According to LDA, a sheet of CoTiO2Br2 (-1% uniaxial strain in its plane, at right angles to a shortest lattice vector) (remark: doubtful) has a work function of 5.45 eV.